DFT results

[r2SCANh] TiBa4N4 (#2): atomic volume = 21 Å³ per atom
[r2SCAN+rVV10] MoIn32Sn15Te16 (P-4): highest magnetic moment on any atom = 2.18 μB, Js = 0.00 T, FM stabilisation energy against the most favourable competing order = -8 meV per magnetic atom
[DFT-r2SCAN] orthorhombic GdKF4 (remark: the magnetic order is undecided): net spin moment = 1.2 Bohr magnetons per atom
[DFT-r2SCAN] TiReSi4 (P4/mmm): atomic volume = 13 Å³ per atom
[DFT-HSE06] Cs2CaHgF6 (R3): computed energy gap = 5.3 eV
[DFT-r2SCAN] CaSiAs2 (#122): net spin moment = 0.0 Bohr magnetons per atom
[r2SCAN+rVV10] SnFe4Se9 (#2): modulus of rigidity (G) = 61 GPa, Young's modulus = 148 GPa
[DFT-r2SCAN] Zr4CN3 (#221): bulk modulus = 256 GPa
[DFT-r2SCAN] ZrHfBa2O6 (#225): calculated density = 7.22 g/cc, formation energy with respect to competing phases = 0 meV atom⁻¹, cohesive energy (E_coh) = 6.94 eV/atom
[DFT-PBEsol] Th2PO2 (#164): formation energy per atom = -3.0 eV/atom
[DFT-PBEsol] PbTc2Mo7 (#63): atomic volume = 16 Å³ per atom
[the study of a defect (r2SCAN+rVV10, against HSE06's band edges)] TeSe (P3221), interstitial H: E_form (mid-gap Fermi level, growth conditions favoring the defect) = 1.57 eV
[DFT-r2SCAN] Sn10Pd7Zr6(100) slab (#21): surface energy per unit area = 0.6 J/m^2
[DFT-r2SCAN] Nb12Sn7O44(100) slab (#2): VBM depth below vacuum = 8.4 eV
[DFT-r2SCAN] ZnPt7 (#225), elements: metals: ΔE for the lowest-energy site swap of two unlike atoms = 0.43 eV
[DFT-r2SCAN] Zn2Al3Sb3Te2 (C2): atomic volume = 29 Å³ per atom
[r2SCAN+rVV10] Na3ScF6 (sodium hexafluoroscandate) (#148): calculated density = 2.76 g/cc, formation energy with respect to competing phases = 6 meV atom⁻¹, cohesive energy (E_coh) = 4.84 eV/atom; vs experiment: Na3ScF6 (β, P21/c): density = 2.87 g/cm³ (X-ray density, X-ray diffraction)
[r2SCAN+rVV10] Ni2TaTeSe (#62): modulus of rigidity (G) = 27 GPa, Young's modulus = 70 GPa
[DFT-r2SCAN] Al2Sc2S2F7(110) slab (#139): surface energy per unit area = 0.8 J/m^2
[DFT-HSE06] Fe3Mn4MgLa7O24 (#146): atomic volume = 12 Å³ per atom
[DFT-HSE06] beta-rhenium(IV) oxide: computed smallest direct band-gap energy Eg,dir = 1.50 eV
[r2SCAN+rVV10] Mg3Ca3Te2O12 (#230): net spin moment = 0.0 Bohr magnetons per atom
[r2SCAN+rVV10] Ag5Cd3MnAlGe2Te6Se6 (P1) (remark: the magnetic order is undecided): highest magnetic moment on any atom = 4.26 μB, Js = 0.09 T, FM stabilisation energy against the most favourable competing order = -6 meV per magnetic atom
[DFT-r2SCAN] ZnUAsN (#166): atomic volume = 18 Å³ per atom